aluminium nitride (space group P63mc), ordered alloy with B substituting for 1 of 4 Al atoms, wurtzite-type, uncharged Al3BN4 cell in space group P3m1 with full (0001) monolayers of B, [0001] tensile loading with all other stresses relaxed to zero; r²SCAN (remark: not checked against measurements; earlier instabilities weren't tested); ideal tensile strength (first peak of the true stress) 51.6 GPa; engineering tensile strain at the peak stress 15 %; change in the ideal tensile strength from the pure host's 20.7 %
elemental silicon (space group Fd-3m), ordered alloy with Bi substituting for 1 of 16 Si atoms, electrically neutral F-43m cell of Si15Bi, tensile test along [111], fully relaxed apart from the imposed strain; HSE06 on r²SCAN geometries (remark: not checked against measurements; a rough estimate, from a coarse k-mesh; earlier instabilities weren't tested); ideal tensile strength (estimated at r2SCAN's peak strain) 16.6 GPa